{"formula": "monoclinic Ca5Ag", "sg": "C2/m", "case": "(100) surface plane, slab thickness = 12.1 Å", "xc": "r2SCAN+rVV10", "remark": "doubtful", "mean density of states in a window of roughly ±0.2 eV centred on EF [states/eV per atom]": 1.112}